Simulation summary

monoclinic zirconium(IV) oxide (#14), arsenic substituting for oxygen, on O bonded to 3 Zr at 2.09 Å on average, magnetization 0 μB per cell at charge +1 and 1 μB per cell at charge 0, not the lowest-energy form at charge +1; r2SCAN + one-dimensional multiphonon theory with HSE06 coupling (remark: it has rearranged away from the named sites; a lower electronic state was found; one charge is never the lowest (negative U); the carrier changes its orbital on the way; from an extrapolated curve; near or past the s-wave limit, so it only shows fast capture; such values missed their lab check badly, and real capture can be far faster); direct multiphonon capture cross-section at 300 K (electron capture at charge +1) 1.5e-13 cm²
anatase titanium(IV) oxide, iron substituting for titanium, total spin moment of 3 μB in the +1 charge state and 4 μB in the 0 charge state; DD-r2SCAN + one-dimensional multiphonon theory with HSE06 coupling (remark: the same atoms are lower as another defect; the host also self-traps holes; from an extrapolated curve; such values missed their lab check badly, and real capture can be far faster); direct multiphonon capture cross-section at 300 K (hole capture at charge 0) 9.1e-17 cm²
diamond-cubic Ge (Fd-3m), Al on Ge's site next to Ga on Ge's site, net spin 1 μB at charge -1 and 0 μB at charge -2; HISS + one-dimensional multiphonon theory with HSE06 coupling (remark: the pair isn't bound at some charges; from an extrapolated curve; other routes probably dominate; such values missed their lab check badly, and real capture can be far faster); direct multiphonon capture cross-section at 300 K (hole capture at charge -2) 5e-14 cm²
beta-trisilicon tetranitride, hydrogen interstitial neighboring a hydrogen interstitial, total spin moment of 0 μB in the +2 charge state and 1 μB in the +1 charge state; r2SCAN + one-dimensional multiphonon theory with HSE06 coupling (remark: one charge is never the lowest (negative U); the pair isn't bound at some charges; one vibration describes it poorly; such values missed their lab check badly, and real capture can be far faster); direct multiphonon capture cross-section at 300 K (hole capture at charge +1) 3.3e-21 cm²
w-aluminium nitride, oxygen substituting for nitrogen neighboring a hydrogen interstitial, μ_tot(q = +2) = 0 μB, μ_tot(q = +1) = 1 μB, q = +2 in a metastable atomic configuration; HISS + one-dimensional multiphonon theory with HSE06 coupling (remark: one charge is never the lowest (negative U); the pair isn't bound at some charges; the carrier changes its orbital on the way; one vibration describes it poorly; from an extrapolated curve; near or past the s-wave limit, so it only shows fast capture; such values missed their lab check badly, and real capture can be far faster); direct multiphonon capture cross-section at 300 K (electron capture at charge +2) 1.7e-13 cm²
zinc-blende Si0.5Ge0.5, germanium monovacancy neighboring a hydrogen interstitial, alloy with ordered site occupancy, spin-only moment 0 μ_B at charge state -1, 1 μ_B at charge state -2; HISS + one-dimensional multiphonon theory with HSE06 coupling (remark: the same atoms are lower as another defect; the spin is unsure; a lower electronic state was found; such values missed their lab check badly, and real capture can be far faster); direct multiphonon capture cross-section at 300 K (electron capture at charge -1) 5.5e-16 cm²
tetragonal SrTiO3 (I4/mcm), Cd on Ti's site, net spin 1 μB at charge -1 and 0 μB at charge -2; DD-r2SCAN + one-dimensional multiphonon theory with HSE06 coupling (remark: one charge is never the lowest (negative U); depends on the cell's size; may include a distortion of the host itself; such values missed their lab check badly, and real capture can be far faster); direct multiphonon capture cross-section at 300 K (electron capture at charge -1) 2.5e-21 cm²
3C-carborundum (#216), silicon interstitial, total spin moment of 1 μB in the +1 charge state and 0 μB in the 0 charge state; HISS + one-dimensional multiphonon theory with HSE06 coupling (remark: one charge is never the lowest (negative U); from an extrapolated curve; other routes probably dominate; such values missed their lab check badly, and real capture can be far faster); direct multiphonon capture cross-section at 300 K (hole capture at charge 0) 2.7e-24 cm²
zinc-blende gallium(III) antimonide (#216), antimony-on-gallium antisite, total spin moment of 0 μB in the +2 charge state and 1 μB in the +1 charge state; r2SCAN + one-dimensional multiphonon theory with HSE06 coupling (remark: other routes probably dominate; depends on where the coupling is taken; such values missed their lab check badly, and real capture can be far faster); direct multiphonon capture cross-section at 300 K (hole capture at charge +1) 1.4e-17 cm²
monoclinic hafnium(IV) oxide, nitrogen substituting for oxygen neighboring nitrogen substituting for oxygen, O sites: CN = 3 to Hf, d_avg = 2.08 Å, and CN = 3 to Hf, d_avg = 2.08 Å, M = 2 μB (q = +2), 1 μB (q = +1); r2SCAN + one-dimensional multiphonon theory with HSE06 coupling (remark: the spin is unsure; the host also self-traps holes; such values missed their lab check badly, and real capture can be far faster); direct multiphonon capture cross-section at 300 K (hole capture at charge +1) 7e-19 cm²
HfSiO4 (I41/amd), Bi on Hf's site, net spin 0 μB at charge +1 and 1 μB at charge 0; HISS + one-dimensional multiphonon theory with HSE06 coupling (remark: other routes probably dominate; depends on where the coupling is taken; such values missed their lab check badly, and real capture can be far faster); direct multiphonon capture cross-section at 300 K (hole capture at charge 0) 1.2e-21 cm²
cubic diindium trioxide, ruthenium substituting for indium, 6-coordinate In site, mean In–O bond length 2.18 Å, spin-only moments 3 μB (charge +2) and 2 μB (charge +1); HSE06 + one-dimensional multiphonon theory (remark: other routes probably dominate; depends on where the coupling is taken; such values missed their lab check badly, and real capture can be far faster); direct multiphonon capture cross-section at 300 K (electron capture at charge +2) 1.8e-15 cm²; direct multiphonon capture cross-section at 150 K (electron capture at charge +2) 2.1e-15 cm²; direct multiphonon capture cross-section at 450 K (electron capture at charge +2) 1.9e-15 cm²; direct multiphonon capture coefficient at 300 K (electron capture at charge +2) 4.4e-08 cm³/s; activation energy of the capture cross-section near 300 K (electron capture at charge +2) 0.00 eV